Computed values

PBEsol on r2SCAN+rVV10 geometries predicts that a Ba-site vacancy defect within a 180° ferroelectric domain wall lying in the (100) plane of tetragonal BaTiO$_3$ (with a and b clamped to SrTiO3, charge -2, defect at (0, 0, 0) of the non-polar parent's cell, one defect per 65 Å² of wall) (remark: not checked against measurements; uncorrected for its images' field, which can attract the wall) has a binding energy between defect and domain wall, E$_b$ > 0 for attraction of 0.012 eV.
r2SCAN on r2SCAN+rVV10 geometries gives substitutional Cd on the Al site at the 180° domain wall lying in the (11-20) plane of wurtzite AlN (the armchair inversion boundary, charge -1, one defect per 107 Å² of wall) (remark: not checked against measurements; uncorrected for its images' field, which can attract the wall) a binding energy between defect and domain wall, E$_b$ > 0 for attraction of 0.032 eV and an absolute energy difference between the two domains of 0.000 eV.